DFT results

Sb₄PO₄Cl (C2/m, #12)
functional: HSE06@PBE
computed Eg^dir: 0.654 eV

ZrPtGe (F4̄3m, #216)
functional: GGA-PBE
harmonic average of the effective mass of holes over crystal directions: 0.394 m₀
VRH shear modulus G: 60.28 GPa
Hill-averaged Young's modulus: 160.0 GPa
elastic stiffness constant C11: 210.2 GPa
elastic stiffness constant C12: 126.0 GPa